Computed values

Task: estimate the r²SCAN result for V2Co2Ir2ZnAl in P-4m2, tetragonal.
Answer: unscreened Drude plasma energy 2.14 eV, minimum principal-axis bare plasma energy ħω_p,min 1.80 eV, lowest plasmon energy ħω_pl 17.90 eV, solar absorptance αs (opaque) 44 %, daylight transmittance of a 10 nm film 11 % and hyperbolic bandwidth 0.00 eV

Q: What does r²SCAN give for Pd5Pt2Zn in Pbam?
A: The unscreened Drude plasma energy is 4.51 eV, the minimum principal-axis bare plasma energy ħω_p,min is 4.22 eV, the quasi-static Q_LSPR (−ε1/ε2) at 633 nm is 0.82, the solar absorptance αs (opaque) is 26 %, the daylight transmittance of a 10 nm film is 22 % and the hyperbolic bandwidth is 0.00 eV.

Q: What does r²SCAN give for Y3Cu3Ga8 in Immm?
A: The unscreened Drude plasma energy is 3.02 eV, the minimum principal-axis bare plasma energy ħω_p,min is 2.81 eV, the lowest plasmon energy ħω_pl is 14.47 eV, the quasi-static Q_LSPR (−ε1/ε2) at 633 nm is 0.02, the solar absorptance αs (opaque) is 40 % and the daylight transmittance of a 10 nm film is 16 %.

Task: estimate the r²SCAN result for LaPtAuAl5 in Imm2, orthorhombic.
Answer: unscreened Drude plasma energy 4.60 eV, minimum principal-axis bare plasma energy ħω_p,min 4.18 eV, lowest plasmon energy ħω_pl 14.64 eV, solar absorptance αs (opaque) 41 %, daylight transmittance of a 10 nm film 16 % and hyperbolic bandwidth 0.00 eV

Task: estimate the r²SCAN result for BaMgAu2Sn in I-4m2.
Answer: unscreened Drude plasma energy 4.10 eV, minimum principal-axis bare plasma energy ħω_p,min 3.81 eV, lowest plasmon energy ħω_pl 9.57 eV, quasi-static Q_LSPR (−ε1/ε2) at 633 nm 0.38, solar absorptance αs (opaque) 41 % and daylight transmittance of a 10 nm film 27 %

Q: What does r²SCAN give for Nb2PdAl3 in P6_3/mmc, hexagonal?
A: The unscreened Drude plasma energy is 2.95 eV, the minimum principal-axis bare plasma energy ħω_p,min is 2.17 eV, the lowest plasmon energy ħω_pl is 19.49 eV, the solar absorptance αs (opaque) is 42 %, the daylight transmittance of a 10 nm film is 21 % and the hyperbolic bandwidth is 0.00 eV.

Task: estimate the r²SCAN result for CaTiIr2Ge in I-4m2.
Answer: unscreened Drude plasma energy 3.57 eV, lowest plasmon energy ħω_pl 14.85 eV, solar absorptance αs (opaque) 49 %, daylight transmittance of a 10 nm film 24 %, hyperbolic bandwidth 0.00 eV and avg. Im ε_inter for λ from 800 to 2500 nm 23

Q: What does r²SCAN give for Mg2Pd4Ga3 in C2/m, monoclinic?
A: The unscreened Drude plasma energy is 5.99 eV, the minimum principal-axis bare plasma energy ħω_p,min is 5.10 eV, the lowest plasmon energy ħω_pl is 14.15 eV, the quasi-static Q_LSPR (−ε1/ε2) at 633 nm is 0.96, the solar absorptance αs (opaque) is 31 % and the daylight transmittance of a 10 nm film is 41 %.

Q: What does r²SCAN give for PrO in Fm-3m, cubic?
A: The unscreened Drude plasma energy is 7.53 eV, the lowest plasmon energy ħω_pl is 3.83 eV, the threshold photon energy ħω_ib for interband absorption is 1.08 eV, the spectral width of the transmission window above the plasmon is 1.60 eV, the quasi-static Q_LSPR (−ε1/ε2) at 633 nm is 4.1 and the solar absorptance αs (opaque) is 14 %.

Q: What does r²SCAN give for CaAuCd in Pnma, orthorhombic?
A: The unscreened Drude plasma energy is 4.50 eV, the minimum principal-axis bare plasma energy ħω_p,min is 4.18 eV, the lowest plasmon energy ħω_pl is 8.11 eV, the quasi-static Q_LSPR (−ε1/ε2) at 633 nm is 0.32, the solar absorptance αs (opaque) is 33 % and the daylight transmittance of a 10 nm film is 27 %.

Q: What does r²SCAN give for TaPd6Au in P4/mmm, tetragonal?
A: The unscreened Drude plasma energy is 4.63 eV, the minimum principal-axis bare plasma energy ħω_p,min is 3.60 eV, the lowest plasmon energy ħω_pl is 21.69 eV, the solar absorptance αs (opaque) is 39 %, the daylight transmittance of a 10 nm film is 11 % and the hyperbolic bandwidth is 0.00 eV.

Q: What does r²SCAN give for Sc3Ir2CuAl3 in P-62m, hexagonal?
A: The unscreened Drude plasma energy is 4.59 eV, the minimum principal-axis bare plasma energy ħω_p,min is 3.23 eV, the lowest plasmon energy ħω_pl is 15.50 eV, the quasi-static Q_LSPR (−ε1/ε2) at 633 nm is 0.22, the solar absorptance αs (opaque) is 37 % and the daylight transmittance of a 10 nm film is 23 %.